DFT results

[PBE0-D3(BJ)//ωB97X-D3(BJ)] gas-phase negative ion formation via e⁻ + MoO2ClBr → MoOClBr⁻ + O (remark: not checked against measurements): thermochemical threshold at 0 K = 3.84 eV
[CCSD(T)//ωB97X-D3(BJ)] appearance of Cl⁺ from gaseous WFCl3 under electron impact (co-products: WFCl2 + 2 e⁻) (remark: not checked against measurements): thermochemical threshold at 0 K = 16.60 eV
[B2GP-PLYP-D3(BJ)//ωB97X-D3(BJ)] dissociative electron attachment to gas-phase TiF(OH) yielding F⁻ and Ti(OH) (remark: not checked against measurements; a ground state's spin is unsure): thermochemical threshold at 0 K = 3.30 eV
[PBE0-D3(BJ)//ωB97X-D3(BJ)] gas-phase dissociative electron attachment e⁻ + InCl2(SMe) → InCl2 + SMe⁻ (remark: not checked against measurements): thermochemical threshold at 0 K = 1.02 eV
[B2GP-PLYP-D3(BJ)//ωB97X-D3(BJ)] Si(NCO)⁺ formation from gas-phase SiF(NCO) (e⁻ + SiF(NCO) → Si(NCO)⁺ + F + 2e⁻) (remark: not checked against measurements): thermochemical threshold at 0 K = 13.15 eV
[r2SCAN-D4//ωB97X-D3(BJ)] gas-phase dissociative electron attachment e⁻ + SnMe3(CH2Ph) → SnMe2(CH2Ph)⁻ + CH3 (remark: not checked against measurements): thermochemical threshold at 0 K = 0.79 eV
[r2SCAN-D4//ωB97X-D3(BJ)] the gas-phase dissociative ionization e⁻ + SiH2(SH) → SiH2 + SH⁺ + 2 e⁻ (remark: not checked against measurements): thermochemical threshold at 0 K = 13.54 eV
[CCSD(T)//ωB97X-D3(BJ)] gas-phase ion-pair production with cation rearrangement (e⁻ + CH2(SiH3)2 → SiH3CH2SiH2⁺ + H⁻ + e⁻), parent molecule: 1,3-disilapropane (remark: not checked against measurements): thermochemical threshold at 0 K = 9.84 eV
[CCSD(T)//ωB97X-D3(BJ)] the gas-phase dissociative ionization e⁻ + BBr3(CO) → BBr2(CO) + Br⁺ + 2 e⁻ (remark: not checked against measurements): thermochemical threshold at 0 K = 14.47 eV
[r2SCAN-D4//ωB97X-D3(BJ)] gas-phase dissociative electron attachment e⁻ + SiEtCl → SiEt⁻ + Cl (remark: not checked against measurements): thermochemical threshold at 0 K = 3.44 eV
[ωB97M-V//ωB97X-D3(BJ)] gas-phase dissociative electron attachment e⁻ + ZnCpCl → ZnCp⁻ + Cl (remark: not checked against measurements): thermochemical threshold at 0 K = 2.58 eV
[CCSD(T)//ωB97X-D3(BJ)] dissociative electron attachment to gas-phase PF5 yielding F⁻ and PF4 (remark: not checked against measurements): thermochemical threshold at 0 K = 2.35 eV
[B2GP-PLYP-D3(BJ)//ωB97X-D3(BJ)] the gas-phase dissociative electron attachment e⁻ + ZnCl2 → ZnCl + Cl⁻ (remark: not checked against measurements): thermochemical threshold at 0 K = 0.80 eV
[PBE0-D3(BJ)//ωB97X-D3(BJ)] BaF⁺ formation from gas-phase BaF2 (e⁻ + BaF2 → BaF⁺ + F + 2e⁻) (remark: not checked against measurements): thermochemical threshold at 0 K = 10.68 eV
[PBE0-D3(BJ)//ωB97X-D3(BJ)] FeBr2⁺ formation from gas-phase FeOBr2 (e⁻ + FeOBr2 → FeBr2⁺ + O + 2e⁻) (remark: not checked against measurements; the double hybrid and the other functionals disagree): thermochemical threshold at 0 K = 11.87 eV
[B2GP-PLYP-D3(BJ)//ωB97X-D3(BJ)] gas-phase dissociative ionization e⁻ + CoCp(OH2) → CoCp⁺ + H2O + 2 e⁻ (remark: not checked against measurements): thermochemical threshold at 0 K = 7.91 eV
[CCSD(T)//ωB97X-D3(BJ)] gas-phase negative ion formation via e⁻ + BI2 → BI⁻ + I (remark: not checked against measurements): thermochemical threshold at 0 K = 1.43 eV
[r2SCAN-D4//ωB97X-D3(BJ)] gas-phase dissociative electron attachment e⁻ + W(CO)5(CNMe) → W(CO)5 + CNMe⁻ (as loosely held pieces), CNMe: methyl isocyanide (remark: not checked against measurements): thermochemical threshold at 0 K = 2.36 eV
[B2GP-PLYP-D3(BJ)//ωB97X-D3(BJ)] the gas-phase dissociative electron attachment e⁻ + PdOF → PdO⁻ + F (remark: not checked against measurements; spin-contaminated): thermochemical threshold at 0 K = 2.54 eV
[r2SCAN-D4//ωB97X-D3(BJ)] CH2CCN⁺ + H + 2e⁻ channel in electron ionization of gas-phase CH2=CHCN, parent molecule: acrylonitrile: thermochemical threshold at 0 K = 13.51 eV
[r2SCAN-D4//ωB97X-D3(BJ)] gas-phase negative ion formation via e⁻ + TeF3 → TeF2⁻ + F (remark: not checked against measurements): thermochemical threshold at 0 K = 1.16 eV
[CCSD(T)//ωB97X-D3(BJ)] SiF⁺ formation from gas-phase SiOF (e⁻ + SiOF → SiF⁺ + O + 2e⁻) (remark: not checked against measurements): thermochemical threshold at 0 K = 12.98 eV
[PBE0-D3(BJ)//ωB97X-D3(BJ)] gas-phase dissociative ionization e⁻ + MoMeCl3 → MoMeCl2 + Cl⁺ + 2 e⁻ (remark: not checked against measurements): thermochemical threshold at 0 K = 16.73 eV
[r2SCAN-D4//ωB97X-D3(BJ)] gas-phase negative ion formation via e⁻ + In(O)H → InO⁻ + H (remark: not checked against measurements): thermochemical threshold at 0 K = 0.29 eV
[B2GP-PLYP-D3(BJ)//ωB97X-D3(BJ)] appearance of F⁺ from gaseous CoOF2 under electron impact (co-products: CoOF + 2 e⁻) (remark: not checked against measurements): thermochemical threshold at 0 K = 20.52 eV
[PBE0-D3(BJ)//ωB97X-D3(BJ)] gas-phase ion-pair formation e⁻ + BMe2(OSiMe3) → BMe2⁺ + OSiMe3⁻ + e⁻ (remark: not checked against measurements): thermochemical threshold at 0 K = 9.54 eV
[ωB97M-V//ωB97X-D3(BJ)] dissociative electron attachment to gas-phase ZrCl(NH2)2 yielding Cl⁻ and Zr(NH2)2 (remark: not checked against measurements; a ground state's spin is unsure; spin-contaminated): thermochemical threshold at 0 K = 1.89 eV
[PBE0-D3(BJ)//ωB97X-D3(BJ)] the gas-phase dissociative ionization e⁻ + GeMeBr3 → GeMeBr2 + Br⁺ + 2 e⁻ (remark: not checked against measurements): thermochemical threshold at 0 K = 15.07 eV
[B2GP-PLYP-D3(BJ)//ωB97X-D3(BJ)] gas-phase dissociative electron attachment e⁻ + LaCl3(SMe2) → LaCl3⁻ + Me2S (remark: not checked against measurements): thermochemical threshold at 0 K = -0.23 eV
[PBE0-D3(BJ)//ωB97X-D3(BJ)] gas-phase ion-pair formation e⁻ + Ga(allyl) → Ga⁺ + allyl⁻ + e⁻ (remark: not checked against measurements): thermochemical threshold at 0 K = 7.87 eV
[ωB97M-V//ωB97X-D3(BJ)] gas-phase ion-pair formation e⁻ + SiMe2Cl2 → SiMeCl2⁺ + CH3⁻ + e⁻ (remark: not checked against measurements): thermochemical threshold at 0 K = 11.14 eV
[r2SCAN-D4//ωB97X-D3(BJ)] gas-phase dissociative electron attachment e⁻ + ZnMe(vinyl) → Zn(vinyl) + CH3⁻ (remark: not checked against measurements): thermochemical threshold at 0 K = 3.10 eV